With harmonic transition-state theory on RPBE//rev-vdW-DF2, we obtain for the decomposition of surface-bound CF₃ to surface-bound CF₂ and fluorine adatom on Rh(111) a log10 of the forward rate coefficient in s⁻¹ at 200 °C of 8.1, a log10 of the forward rate coefficient in s⁻¹ at 300 °C of 8.9, a log10 of the forward rate coefficient in s⁻¹ at 400 °C of 9.5 and a common logarithm of the rate constant of the back reaction in s⁻¹ per site, at 300 °C and unit coverages of 9.5.
Calculations on the dissociation of adsorbed RuCl2(CO)2 into adsorbed RuCl2(CO) and adsorbed CO on the Ru/Si-terminated (110) surface of CsCl-type RuSi with harmonic transition-state theory on optB88-vdW//rev-vdW-DF2 (remark: the same calculation in rev-vdW-DF2 missed its lab check on barriers; further bonds break past the saddle) yield a log10 of the forward rate coefficient in s⁻¹ at 200 °C of 5.5, a log10 of the forward rate coefficient in s⁻¹ at 300 °C of 6.8, a log10 of the forward rate coefficient in s⁻¹ at 400 °C of 7.7 and a common logarithm of the rate constant of the back reaction in s⁻¹ per site, at 300 °C and unit coverages of 6.3.
With harmonic transition-state theory on RPBE//rev-vdW-DF2, we obtain for the reaction Ru(cymene)(chd)* → Ru(cyclo[CH2CHCHCHCHCH])(cymene)* + H* on Ru(10-15) (chd: 1,3-cyclohexadiene, cymene: p-cymene) a log10 of the forward rate coefficient in s⁻¹ at 200 °C of 11.8, a log10 of the forward rate coefficient in s⁻¹ at 300 °C of 11.9, a log10 of the forward rate coefficient in s⁻¹ at 400 °C of 12.1, a common logarithm of the rate constant of the back reaction in s⁻¹ per site, at 300 °C and unit coverages of 6.2 and a log10 of the reactive sticking coefficient at 300 °C of 0.0.
With harmonic transition-state theory on RPBE//rev-vdW-DF2, we obtain for the reaction Ti(CH3)(NH2)Cl3* + H* → Ti(NH2)Cl3* + CH4* on N/Ti-terminated TiN(100) a log10(k_f/s⁻¹) at 200 °C, per site at unit coverages of -1.8, a log10(k_f/s⁻¹) at 300 °C, per site at unit coverages of 0.6, a log10(k_f/s⁻¹) at 400 °C, per site at unit coverages of 2.3 and a common logarithm of the rate constant of the back reaction in s⁻¹ per site, at 300 °C and unit coverages of -13.0.
With harmonic transition-state theory on r2SCAN+rVV10//rev-vdW-DF2, we obtain for the reaction SiH2OC(CH3)(CHC(CH3)(O))* → acac* + SiH2* on Ni/Si-terminated NiSi(010) (axes b < a < c) (acac: acetylacetonate) (remark: the same calculation in rev-vdW-DF2 missed its lab check on barriers) a log10 of the forward rate coefficient in s⁻¹ at 200 °C of 11.6, a log10 of the forward rate coefficient in s⁻¹ at 300 °C of 11.8, a log10 of the forward rate coefficient in s⁻¹ at 400 °C of 12.0 and a common logarithm of the rate constant of the back reaction in s⁻¹ per site, at 300 °C and unit coverages of 5.9.
With harmonic transition-state theory on RPBE//rev-vdW-DF2, we obtain for the elementary step Ta(CH₃C(CH₂)(CH₃)N)_ad → Ta_ad + CH₃C(CH₂)(CH₃)N_ad on aluminum-terminated Al₃Ta(110) (remark: the surface itself rearranges) a log10 of the forward rate coefficient in s⁻¹ at 200 °C of -10.0, a log10 of the forward rate coefficient in s⁻¹ at 300 °C of -6.0, a log10 of the forward rate coefficient in s⁻¹ at 400 °C of -3.2 and a common logarithm of the rate constant of the back reaction in s⁻¹ per site, at 300 °C and unit coverages of 5.3.
With harmonic transition-state theory on r2SCAN+rVV10//rev-vdW-DF2, we obtain for the reaction MoO2Br2* + SiH3* → MoO2Br* + SiH3Br* on Mo(111) (remark: the same calculation in rev-vdW-DF2 missed its lab check on barriers; only an estimate, as no saddle converged) a log10(k_f/s⁻¹) at 200 °C, per site at unit coverages of -12.4, a log10(k_f/s⁻¹) at 300 °C, per site at unit coverages of -7.7, a log10(k_f/s⁻¹) at 400 °C, per site at unit coverages of -4.4 and a common logarithm of the rate constant of the back reaction in s⁻¹ per site, at 300 °C and unit coverages of 7.1.
With harmonic transition-state theory on r2SCAN+rVV10//rev-vdW-DF2, we obtain for the CH₃C* → CH₂C* + H* step on the Si-terminated RhSi(011) slab (MnP prototype, axes b < a < c) (remark: the same calculation in rev-vdW-DF2 missed its lab check on barriers) a log10 of the forward rate coefficient in s⁻¹ at 200 °C of 7.9, a log10 of the forward rate coefficient in s⁻¹ at 300 °C of 8.7, a log10 of the forward rate coefficient in s⁻¹ at 400 °C of 9.3 and a common logarithm of the rate constant of the back reaction in s⁻¹ per site, at 300 °C and unit coverages of 6.9.
With harmonic transition-state theory on optB88-vdW//rev-vdW-DF2, we obtain for the reaction MoCl5* + SiI3* → MoCl4* + SiClI3* on Si-terminated tetragonal MoSi2(112) (remark: the same calculation in rev-vdW-DF2 missed its lab check on barriers; close to its periodic image, so may depend on the cell's size; a much lower path may exist; only an estimate, as no saddle converged; further bonds break past the saddle) a log10(k_f/s⁻¹) at 200 °C, per site at unit coverages of -1.0, a log10(k_f/s⁻¹) at 300 °C, per site at unit coverages of 1.2 and a log10(k_f/s⁻¹) at 400 °C, per site at unit coverages of 2.8.
With harmonic transition-state theory on RPBE//rev-vdW-DF2, we obtain for the elementary step SiCl₂F₂* + * → SiClF₂* + Cl* on Mo₃Si(110) with Si termination (remark: DFT didn't follow the whole path; the reactant is unbound in this method, so this means little) a log10 of the forward rate coefficient in s⁻¹ at 200 °C of 5.1, a log10 of the forward rate coefficient in s⁻¹ at 300 °C of 6.3 and a log10 of the forward rate coefficient in s⁻¹ at 400 °C of 7.1.
With harmonic transition-state theory on r2SCAN+rVV10//rev-vdW-DF2, we obtain for SiI₃CH₃* -> SiI₂CH₃* + I* on PtSi(011) with Si termination, in the b < a < c setting (remark: the same calculation in rev-vdW-DF2 missed its lab check on barriers) a log10 of the forward rate coefficient in s⁻¹ at 200 °C of 11.8, a log10 of the forward rate coefficient in s⁻¹ at 300 °C of 12.0, a log10 of the forward rate coefficient in s⁻¹ at 400 °C of 12.2, a common logarithm of the rate constant of the back reaction in s⁻¹ per site, at 300 °C and unit coverages of -4.3 and a log10 of the reactive sticking coefficient at 300 °C of -0.1.
Calculations on the reaction IrF6* → IrF5* + F* on Ir(111) precovered with 7.8 Si per nm² (1.03 nm² cell) with harmonic transition-state theory on RPBE//rev-vdW-DF2 (remark: the surface itself rearranges; an adsorbed state may be short-lived; it may split as it lands; may be too fast, as any rise to the separated fragments isn't counted; further bonds break past the saddle) yield a log10 of the forward rate coefficient in s⁻¹ at 200 °C of 12.6, a log10 of the forward rate coefficient in s⁻¹ at 300 °C of 12.6 and a log10 of the forward rate coefficient in s⁻¹ at 400 °C of 12.6.
Calculations on the elementary step BC* → C* + B* over the silicon-terminated (10-12) facet of NbSi₂ with harmonic transition-state theory on rev-vdW-DF2 (remark: this method missed its lab check on barriers; the saddle has no imaginary mode on a rigid slab; the surface itself rearranges; the barrier may be too low, as DFT didn't follow the whole path) yield a log10 of the forward rate coefficient in s⁻¹ at 200 °C of -0.9, a log10 of the forward rate coefficient in s⁻¹ at 300 °C of 1.6, a log10 of the forward rate coefficient in s⁻¹ at 400 °C of 3.3 and a common logarithm of the rate constant of the back reaction in s⁻¹ per site, at 300 °C and unit coverages of 5.0.
Calculations on cyclo[CCH₂CHCHCHCHCH₂CH]* → cyclo[CCH₂CHCHCHCHCHCH]* + H* on θ-CuAl₂(001) with Al termination with harmonic transition-state theory on optB88-vdW//rev-vdW-DF2 (remark: the same calculation in rev-vdW-DF2 missed its lab check on barriers) yield a log10 of the forward rate coefficient in s⁻¹ at 200 °C of 3.2, a log10 of the forward rate coefficient in s⁻¹ at 300 °C of 4.8, a log10 of the forward rate coefficient in s⁻¹ at 400 °C of 6.0 and a common logarithm of the rate constant of the back reaction in s⁻¹ per site, at 300 °C and unit coverages of 4.8.
Calculations on the elementary step SiCl₂OC(CH₃)(CHC(CH₃)(O))* → SiClOC(CH₃)(CHC(CH₃)(O))* + Cl* over the Co/Si-terminated CoSi(100) slab with harmonic transition-state theory on RPBE//rev-vdW-DF2 yield a log10 of the forward rate coefficient in s⁻¹ at 200 °C of 7.6, a log10 of the forward rate coefficient in s⁻¹ at 300 °C of 8.6, a log10 of the forward rate coefficient in s⁻¹ at 400 °C of 9.3 and a common logarithm of the rate constant of the back reaction in s⁻¹ per site, at 300 °C and unit coverages of 13.1.
Calculations on CoH* + * → Co* + H* on Si-terminated CoSi₂(111), with * a surface site with harmonic transition-state theory on optB88-vdW//rev-vdW-DF2 (remark: the same calculation in rev-vdW-DF2 missed its lab check on barriers) yield a log10 of the forward rate coefficient in s⁻¹ at 200 °C of 11.4, a log10 of the forward rate coefficient in s⁻¹ at 300 °C of 11.7, a log10 of the forward rate coefficient in s⁻¹ at 400 °C of 12.0 and a common logarithm of the rate constant of the back reaction in s⁻¹ per site, at 300 °C and unit coverages of 10.8.